Calculated properties

LuYCl₆ (#5), free-standing 2D crystal, thickness of 3 layers
functional: r²SCAN+D3(BJ)-ATM
ionization energy: 8.5 eV

MoS₂, free-standing 2D crystal
functional: MS2
ionization energy: 6.1 eV

Hg₂SeTe (112̄0) surface (#156), slab thickness = 6.9 Å
functional: WC
ionization energy: 5.3 eV

AlGaPAs (112̄0) surface (#156), slab thickness = 7.9 Å
functional: HSE06@PBE
ionization energy: 5.8 eV

Al₂AsSb (112̄0) surface (#156), slab thickness = 8.4 Å
functional: PBE
ionization energy: 5.1 eV

ZrAsBr (#156), free-standing 2D crystal, layer count 1
functional: LDA
remark: doubtful
ionization energy: 5.6 eV

rutile SnO₂ (001) surface (#136), slab thickness = 4.8 Å
functional: PW91
ionization energy: 6.3 eV
experiment: SnO2 (P42/mnm): ionisation energy 8.6 eV

In₂SeS (#160), free-standing 2D crystal, thickness of 4 layers
functional: PBE+D3
remark: doubtful
ionization energy: 5.9 eV

C (111) surface (#227), H-passivated thin film, t = 4.1 Å
functional: PBE
ionization energy: 4.0 eV

Sb₂Se₂Te (#160), free-standing 2D crystal, layer count 1
functional: PBE+D3(BJ)
remark: doubtful
ionization energy: 5.4 eV

α-Ga₂O₃ (0001) surface (#167), slab thickness = 9.1 Å
functional: HSE06@PBE
ionization energy: 8.2 eV

Cd2SeTe (P3m1), (11-20) surface, 6.8 Å film
functional: HSEsol
ionization energy: 6.2 eV

VOBr (#59), free-standing 2D crystal, layer count 1
functional: r²SCAN+rVV10
ionization energy: 5.4 eV

GaIn₅Te₆, free-standing 2D crystal
functional: PBE
ionization energy: 5.4 eV

GaIn₄As₄Sb (112̄0) surface (#160), slab thickness = 6.5 Å
functional: LAK
ionization energy: 5.0 eV

SnGeSe₄, free-standing 2D crystal
functional: HSE06
ionization energy: 6.2 eV

MoSeTe (#8), free-standing 2D crystal, layer count 1
functional: LDA
remark: doubtful
ionization energy: 5.8 eV

monoclinic HfO₂ (001) surface, slab thickness = 10.4 Å
functional: PBEsol
remark: doubtful: the cells may differ in a second way, such as a distortion that only some of them made, so their differences needn't come from the stated change
ionization energy: 7.1 eV

alpha-CsCl (110) surface, slab thickness = 5.6 Å
functional: RPBE
ionization energy: 5.3 eV
experiment: CsCl (Pm-3m): ionisation energy 7.71 eV (photoelectric threshold)

Al₂Sc₃N₅ (110) surface (#12), slab thickness = 11.6 Å
functional: PBEsol
ionization energy: 4.6 eV

wurtzite InSb (112̄0) surface (#186), slab thickness = 9.4 Å
functional: PBE+D3
ionization energy: 4.7 eV
experiment: InSb (F-43m): ionisation energy 4.77 eV (photothreshold)

cubic CsO₄Cl (001) surface (#216), slab thickness = 8.1 Å
functional: r2SCAN
ionization energy: 7.5 eV

Sn2PtS4Se2, sheet
functional: PBEsol
ionization energy: 6.3 eV

Ge₄Si (100) surface (#12), H-passivated thin film, t = 11.6 Å
functional: PBE
ionization energy: 4.6 eV